Computed values

PBEsol ΔSCF on r2SCAN+rVV10 geometries run on adsorbate-free W(110), surface W atom (bonded to 10 W, and to 2 Si of the adsorbate; level with the adsorbate-free surface's top heavy atom) beside reacted Si2Cl6 (split into ClSi (on W), Cl2Si (on W) and 3 × Cl (on W)), at a coverage of 0.88/nm² (remark: its lab check passed, but had no case like this; other products may be lower) finished: core-level W 4f7/2 binding energy (from the Fermi level, calibrated to one measured line) = 30.98 eV, core-level W 4f7/2 binding-energy shift (relative to the substrate's own line) = -0.41 eV